Computed values

According to HSE06 + SOC, Zr2Ni2InSb in I-42d has a undoped Seebeck coefficient with scattering by density of states (300 K) of -888 μV/K, a undoped Seebeck coefficient with scattering by density of states (600 K) of -476 μV/K and a undoped Seebeck coefficient with scattering by density of states (900 K) of -344 μV/K. According to r2SCAN + SOC, AgCuHgGeS4 in I-4 (remark: The undoped crystal's own electrons and holes change the coefficient by 10 μV/K or more up to 10¹⁸ per cm³ at 300 K, up to 10¹⁹ at 600 K and up to 10²⁰ at 900 K, and the second set's often at heavier doping and lower temperature too. Those values, of which some even have their sign reversed, hang on the gap, and on giving electrons and holes the same relaxation time. r2SCAN usually makes a gap too narrow. HSE06 gives these bands a gap of 1.03 eV) has a undoped Seebeck coefficient with scattering by density of states (300 K) of -397 μV/K, a undoped Seebeck coefficient with scattering by density of states (600 K) of -181 μV/K and a undoped Seebeck coefficient with scattering by density of states (900 K) of -116 μV/K. At the r2SCAN + SOC level, NaSi in C2/c shows a undoped Seebeck coefficient with scattering by density of states (900 K) of -441 μV/K. At the r2SCAN + SOC level, ScAl2CON in R-3m (remark: The undoped crystal's own electrons and holes change the coefficient by 10 μV/K or more up to 10¹⁹ per cm³ at 600 K and up to 10²⁰ at 900 K, and the second set's often at heavier doping and lower temperature too. Those values hang on the gap, and on giving electrons and holes the same relaxation time. r2SCAN usually makes a gap too narrow. HSE06 gives these bands a gap of 1.08 eV) shows a undoped Seebeck coefficient with scattering by density of states (300 K) of 682 μV/K, a undoped Seebeck coefficient with scattering by density of states (600 K) of 413 μV/K and a undoped Seebeck coefficient with scattering by density of states (900 K) of 302 μV/K.